{"formula": "4H-SiC", "sg": "P63mc", "case": "Zn on C's site, 4H polytype, hexagonal (h) C site, charge -1, 1 unpaired electron, no free-carrier scattering, 1e20 defects/cm³", "xc": "HSE06 (partly with r²SCAN force constants) + T-matrix and Boltzmann transport", "remark": "the same calculation in r2SCAN missed its lab check on dopants that give free carriers; the defect's scattering is probably a little low; leaves out scattering by the defect's spin or reorientation; rough, as its electronic state depends on the k-points", "mean phonon-defect scattering rate from the force-constant change alone (2 THz) [ns⁻¹]": 7.9, "mean phonon-defect scattering rate from the force-constant change alone (3 THz) [ns⁻¹]": 140, "mean phonon-defect scattering rate from the force-constant change alone (4 THz) [ns⁻¹]": 300, "mean phonon-defect scattering rate from the force-constant change alone (6 THz) [ns⁻¹]": 180, "mean phonon-defect scattering rate from the force-constant change alone (8 THz) [ns⁻¹]": 240, "mean phonon-defect scattering rate from the force-constant change alone (12 THz) [ns⁻¹]": 150}